Computed values

[r2SCAN+rVV10] bare β-Ga2O3(010), surface Ga atom (bonded to 3 O, and to F of the adsorbate; 0.1 Å below the adsorbate-free surface's top heavy atom) beside reacted hexafluorobutadiene (split into F (on Ga) and C4F5 (on Ga and O)), coverage 0.73 per nm² (remark: the surface is metastable, as it has a lower form; other products may be lower): d_min(Ga–O) = 1.81 Å, length of the longest gallium–oxygen bond = 1.88 Å, Ga–F(ads) bond length = 1.77 Å